Relaxed structures from a DFT study of ZrCl4 adsorbed on bare TiC(100)

They can include metastable forms and reference structures, such as a clean host or a free molecule. Learned potentials proposed many of the starting structures, and made any amorphous part.

A slab (C52Cl4Ti52Zr), relaxed in r2SCAN+rVV10 with the first 52 atoms held:
109
Lattice="11.0156 0 0 0 11.0156 0 0 0 28" pbc="T T F"
C 0 0 5
Ti 2.118 0.424 5
C 4.237 0.847 5
Ti 6.355 1.271 5
C 8.473 1.695 5
Ti 10.592 2.118 5
C 1.695 2.542 5
Ti 3.813 2.966 5
C 5.931 3.389 5
Ti 8.05 3.813 5
C 10.168 4.237 5
Ti 1.271 4.66 5
C 3.389 5.084 5
Ti 5.508 5.508 5
C 7.626 5.931 5
Ti 9.745 6.355 5
C 0.847 6.779 5
Ti 2.966 7.203 5
C 5.084 7.626 5
Ti 7.203 8.05 5
C 9.321 8.473 5
Ti 0.424 8.897 5
C 2.542 9.321 5
Ti 4.66 9.745 5
C 6.779 10.168 5
Ti 8.897 10.592 5
Ti 0 0 7.16
C 2.118 0.424 7.16
Ti 4.237 0.847 7.16
C 6.355 1.271 7.16
Ti 8.473 1.695 7.16
C 10.592 2.118 7.16
Ti 1.695 2.542 7.16
C 3.813 2.966 7.16
Ti 5.931 3.389 7.16
C 8.05 3.813 7.16
Ti 10.168 4.237 7.16
C 1.271 4.66 7.16
Ti 3.389 5.084 7.16
C 5.508 5.508 7.16
Ti 7.626 5.931 7.16
C 9.745 6.355 7.16
Ti 0.847 6.779 7.16
C 2.966 7.203 7.16
Ti 5.084 7.626 7.16
C 7.203 8.05 7.16
Ti 9.321 8.473 7.16
C 0.424 8.897 7.16
Ti 2.542 9.321 7.16
C 4.66 9.745 7.16
Ti 6.779 10.168 7.16
C 8.897 10.592 7.16
C 0.01 0.002 9.344
Ti 2.118 0.424 9.323
C 4.227 0.845 9.344
Ti 6.354 1.272 9.292
C 8.47 1.694 9.312
Ti 10.602 2.109 9.318
C 1.697 2.532 9.344
Ti 3.804 2.955 9.318
C 5.934 3.39 9.312
Ti 8.047 3.813 9.287
C 10.167 4.239 9.312
Ti 1.27 4.659 9.292
C 3.388 5.087 9.312
Ti 5.508 5.51 9.287
C 7.626 5.931 9.311
Ti 9.744 6.352 9.288
C 0.848 6.776 9.312
Ti 2.967 7.204 9.292
C 5.085 7.624 9.312
Ti 7.205 8.049 9.287
C 9.319 8.472 9.312
Ti 0.433 8.908 9.318
C 2.54 9.331 9.344
Ti 4.65 9.754 9.318
C 6.782 10.169 9.312
Ti 8.899 10.591 9.292
Ti 8.463 1.704 11.386
Ti 5.936 3.404 11.389
Ti 10.154 4.241 11.389
Ti 3.399 5.094 11.386
Ti 7.626 5.931 11.391
Ti 0.838 6.769 11.386
Ti 5.098 7.622 11.389
Ti 9.317 8.459 11.389
Ti 6.789 10.159 11.386
Ti 4.309 0.862 11.484
C 6.375 1.278 11.478
C 10.559 2.146 11.467
Ti 1.68 2.614 11.484
C 3.84 2.999 11.467
C 8.048 3.82 11.489
C 1.264 4.68 11.478
C 5.514 5.51 11.489
C 9.738 6.353 11.489
C 2.972 7.183 11.478
C 7.204 8.043 11.489
C 0.396 8.864 11.467
Ti 2.557 9.249 11.484
C 4.693 9.717 11.467
C 8.878 10.585 11.478
Ti 10.944 11.001 11.484
C 2.118 0.424 11.694
Zr 2.12 0.424 13.8
Cl 4.51 0.892 14.118
Cl 1.651 2.813 14.121
Cl 2.587 9.05 14.121
Cl 10.746 10.972 14.121

A slab (C52Cl4Ti52Zr), relaxed in rev-vdW-DF2 with the first 52 atoms held:
109
Lattice="11.0101 0 0 0 11.0101 0 0 0 27.986" pbc="T T F"
C 0 0 4.998
Ti 2.117 0.424 4.998
C 4.235 0.847 4.998
Ti 6.352 1.27 4.998
C 8.469 1.694 4.998
Ti 10.587 2.117 4.998
C 1.694 2.541 4.998
Ti 3.811 2.965 4.998
C 5.928 3.387 4.998
Ti 8.046 3.811 4.998
C 10.163 4.235 4.998
Ti 1.27 4.658 4.998
C 3.387 5.082 4.998
Ti 5.505 5.505 4.998
C 7.622 5.928 4.998
Ti 9.74 6.352 4.998
C 0.847 6.776 4.998
Ti 2.965 7.199 4.998
C 5.082 7.622 4.998
Ti 7.199 8.046 4.998
C 9.316 8.469 4.998
Ti 0.424 8.893 4.998
C 2.541 9.316 4.998
Ti 4.658 9.74 4.998
C 6.776 10.163 4.998
Ti 8.893 10.587 4.998
Ti 0 0 7.156
C 2.117 0.424 7.156
Ti 4.235 0.847 7.156
C 6.352 1.27 7.156
Ti 8.469 1.694 7.156
C 10.587 2.117 7.156
Ti 1.694 2.541 7.156
C 3.811 2.965 7.156
Ti 5.928 3.387 7.156
C 8.046 3.811 7.156
Ti 10.163 4.235 7.156
C 1.27 4.658 7.156
Ti 3.387 5.082 7.156
C 5.505 5.505 7.156
Ti 7.622 5.928 7.156
C 9.74 6.352 7.156
Ti 0.847 6.776 7.156
C 2.965 7.199 7.156
Ti 5.082 7.622 7.156
C 7.199 8.046 7.156
Ti 9.316 8.469 7.156
C 0.424 8.893 7.156
Ti 2.541 9.316 7.156
C 4.658 9.74 7.156
Ti 6.776 10.163 7.156
C 8.893 10.587 7.156
C 0.008 0.002 9.334
Ti 2.117 0.424 9.32
C 4.226 0.845 9.334
Ti 6.35 1.271 9.285
C 8.467 1.693 9.305
Ti 10.596 2.109 9.307
C 1.696 2.533 9.334
Ti 3.803 2.955 9.307
C 5.93 3.389 9.306
Ti 8.044 3.812 9.281
C 10.162 4.236 9.306
Ti 1.27 4.656 9.285
C 3.387 5.084 9.305
Ti 5.505 5.507 9.281
C 7.622 5.928 9.305
Ti 9.739 6.35 9.281
C 0.847 6.773 9.305
Ti 2.965 7.201 9.285
C 5.083 7.621 9.306
Ti 7.201 8.045 9.281
C 9.315 8.468 9.306
Ti 0.431 8.902 9.307
C 2.538 9.324 9.334
Ti 4.649 9.748 9.307
C 6.778 10.164 9.305
Ti 8.895 10.586 9.285
Ti 8.46 1.701 11.379
Ti 5.933 3.399 11.382
Ti 10.151 4.239 11.382
Ti 3.395 5.09 11.379
Ti 7.622 5.928 11.384
Ti 0.839 6.766 11.379
Ti 5.093 7.618 11.382
Ti 9.312 8.457 11.382
Ti 6.784 10.155 11.379
Ti 4.299 0.86 11.471
C 6.373 1.277 11.478
C 10.554 2.144 11.47
Ti 1.681 2.605 11.471
C 3.838 2.996 11.47
C 8.045 3.818 11.49
C 1.264 4.679 11.478
C 5.512 5.506 11.49
C 9.733 6.351 11.49
C 2.971 7.178 11.478
C 7.2 8.039 11.49
C 0.396 8.861 11.47
Ti 2.554 9.252 11.471
C 4.69 9.713 11.47
C 8.872 10.58 11.478
Ti 10.946 10.997 11.471
C 2.117 0.423 11.664
Zr 2.117 0.423 13.784
Cl 4.51 0.889 14.106
Cl 1.652 2.816 14.106
Cl 2.583 9.041 14.106
Cl 10.735 10.968 14.106

A slab (C52Cl4Ti52Zr), relaxed in vdW-DF2 with the first 52 atoms held:
109
Lattice="11.2415 0 0 0 11.2415 0 0 0 28.574" pbc="T T F"
C 0 0 5.103
Ti 2.161 0.433 5.103
C 4.324 0.864 5.103
Ti 6.485 1.297 5.103
C 8.647 1.73 5.103
Ti 10.809 2.161 5.103
C 1.73 2.594 5.103
Ti 3.891 3.027 5.103
C 6.053 3.459 5.103
Ti 8.215 3.891 5.103
C 10.376 4.324 5.103
Ti 1.297 4.755 5.103
C 3.459 5.188 5.103
Ti 5.621 5.621 5.103
C 7.782 6.053 5.103
Ti 9.945 6.485 5.103
C 0.864 6.918 5.103
Ti 3.027 7.351 5.103
C 5.188 7.782 5.103
Ti 7.351 8.215 5.103
C 9.512 8.647 5.103
Ti 0.433 9.079 5.103
C 2.594 9.512 5.103
Ti 4.755 9.945 5.103
C 6.918 10.376 5.103
Ti 9.079 10.809 5.103
Ti 0 0 7.307
C 2.161 0.433 7.307
Ti 4.324 0.864 7.307
C 6.485 1.297 7.307
Ti 8.647 1.73 7.307
C 10.809 2.161 7.307
Ti 1.73 2.594 7.307
C 3.891 3.027 7.307
Ti 6.053 3.459 7.307
C 8.215 3.891 7.307
Ti 10.376 4.324 7.307
C 1.297 4.755 7.307
Ti 3.459 5.188 7.307
C 5.621 5.621 7.307
Ti 7.782 6.053 7.307
C 9.945 6.485 7.307
Ti 0.864 6.918 7.307
C 3.027 7.351 7.307
Ti 5.188 7.782 7.307
C 7.351 8.215 7.307
Ti 9.512 8.647 7.307
C 0.433 9.079 7.307
Ti 2.594 9.512 7.307
C 4.755 9.945 7.307
Ti 6.918 10.376 7.307
C 9.079 10.809 7.307
C 0.012 0.003 9.539
Ti 2.162 0.432 9.51
C 4.311 0.862 9.539
Ti 6.484 1.298 9.478
C 8.643 1.728 9.502
Ti 10.823 2.151 9.51
C 1.732 2.582 9.539
Ti 3.88 3.013 9.51
C 6.056 3.46 9.502
Ti 8.212 3.892 9.471
C 10.375 4.327 9.502
Ti 1.296 4.754 9.478
C 3.458 5.193 9.502
Ti 5.622 5.623 9.471
C 7.782 6.053 9.5
Ti 9.944 6.483 9.471
C 0.866 6.913 9.502
Ti 3.027 7.352 9.478
C 5.19 7.78 9.502
Ti 7.353 8.214 9.471
C 9.509 8.646 9.502
Ti 0.444 9.094 9.51
C 2.591 9.524 9.539
Ti 4.742 9.956 9.51
C 6.922 10.378 9.502
Ti 9.081 10.808 9.478
Ti 8.634 1.742 11.609
Ti 6.058 3.478 11.611
Ti 10.358 4.328 11.611
Ti 3.471 5.202 11.609
Ti 7.782 6.053 11.614
Ti 0.852 6.905 11.609
Ti 5.207 7.778 11.611
Ti 9.507 8.629 11.611
Ti 6.931 10.364 11.609
Ti 4.407 0.882 11.718
C 6.503 1.304 11.705
C 10.772 2.191 11.692
Ti 1.712 2.678 11.718
C 3.921 3.064 11.692
C 8.212 3.899 11.715
C 1.29 4.774 11.705
C 5.628 5.623 11.715
C 9.937 6.483 11.715
C 3.033 7.332 11.705
C 7.353 8.207 11.715
C 0.403 9.042 11.692
Ti 2.612 9.428 11.718
C 4.793 9.915 11.692
C 9.062 10.802 11.705
Ti 11.158 11.224 11.718
C 2.162 0.432 11.972
Zr 2.161 0.432 14.11
Cl 4.599 0.911 14.449
Cl 1.683 2.87 14.449
Cl 2.639 9.236 14.449
Cl 10.965 11.195 14.449
